| crystal | space group | method | one-third of the trace of the high-frequency dielectric tensor | static refractive index n(0) averaged over directions |
|---|---|---|---|---|
| perovskite-type rubidium niobate | Amm2 | PBE | 5.298 | 2.302 |